First-principles data

When the H interstitial near the amorphous HfO2/monolayer MoS2 interface (0.5 Å into the amorphous HfO2 from interface 2, bonded to 1 O at charge +1, bonded to 1 S at charge -1) is calculated with TASK (remark: one site in one model; one charge is only metastable; the same calculation in HSE06 missed its lab check), the defect level (+1/-1) above the valence band edge of monolayer MoS2 is 2.88 eV.
When an O vacancy near the interface of amorphous SiO2 on monolayer MoS2 (7.3 Å into the amorphous SiO2 from interface 2, at a site bonded to 2 Si) is calculated with HSE06+D3(BJ) (remark: one site in one model; a metastable level; not converged with the cell's size; this method missed its lab check), the defect level (+2/+1) above the valence band edge of monolayer MoS2 is 1.30 eV, the ε(+2/+1) below the CBM of monolayer MoS2 is 0.82 eV, the +2/+1 trap level above the valence band edge of amorphous SiO2 is 4.03 eV and the thermodynamic transition level (+2/+1), energy below the conduction band minimum of amorphous SiO2 is 3.44 eV.